We ran LDA+SOC on the (001) face of cubic In (space group Im-3m, cubic) (11.2 Å film) and found that its work function is 4.11 eV. When In (tetragonal, In type, I4/mmm) is measured, the work function is 4.08 eV.

We ran PBE+D3(BJ) on the (010) face of orthorhombic Ga3As2Sb (space group Imm2, orthorhombic) (18.8 Å film) and found that its electron affinity is 4.22 eV.

We ran DFT-PBEsol on the (010) face of monoclinic InGaAlP3 (space group Cm, monoclinic) (7.9 Å film) and found that its electron affinity is 4.19 eV.

We ran DFT-PBE on a neutral O vacancy in ilmenite-type MnSnO3 (space group R-3, rhombohedral) (40-atom cell) and found that its net spin moment of the cell is 0.000 μB and its largest spin moment on one atom is 4.051 μB.